DFT results

Q: What does GGA-PBE give for Al2Ga3InN6 (space group P-4m2) ((001) biaxial strain, ε = -1.5%)?
A: The volume per atom is 11.8 Å³/atom.